compound, space group, system, experiment, theory, remark, result
TaZr3CN3, "Pmm2, #25", -, -, DFT-LDA, "doubtful: the k-mesh, or the interpolation on it, may be too coarse", average DOS within approximately ±0.2 eV of the Fermi level 0.321 states/eV per atom
MnAu5, "P-62m, #189", at 9 GPa, -, LDA (VWN), -, theoretical Eg 0.00 eV
CaPdH2, R-3m, -, -, PET-OMat-S (machine-learned potential), -, atomic volume 14.9 Å³/atom
Nb5W, Cmmm, -, -, hybrid DFT (HSE06), -, theoretical Eg 0.00 eV
Mo2IrSi3, "P4/mmm, #123", +1% biaxial strain in the (110) plane, -, PET-OMat-S (machine-learned potential), without LO-TO splitting, highest Γ-point phonon frequency 330 cm^-1
Pt9MgAl2, "P-3m1, #164", -, -, DFT (r2SCAN), -, bulk modulus K 232 GPa
MnNi4, "I4/m, #87", -, "Ni0.8Mn0.2 (alloy): saturation moment per atom 0.43 μB (96 K, at elevated temperature, not extrapolated to 0 K, magnetization)", PBEsol+SOC, -, magnetization M 1.11 μB/atom
MgSnO3, P21/m, -, -, G0W0+BSE, -, lowest direct exciton binding energy 0.548 eV; photon energy of the first optically allowed exciton resonance 3.510 eV; refractive index n at 589 nm with electron-hole interaction 1.858
MgPbHgSnTe4, "P2/m, #10", -, -, DFT (r2SCAN), -, average nearest-neighbor distance at the 6-coordinate Hg site 3.067 angstrom
In4GaAl3P8, "I-4m2, #119", -, -, hybrid DFT (HSE06), -, theoretical Eg 2.15 eV
La3Zn2Ge, P4/mmm, -, -, HSE03, -, theoretical Eg 0.00 eV
K3Ta2NbO9, "P-3m1, #164", -, -, DFT (r2SCAN), -, atomic volume 12.7 Å³/atom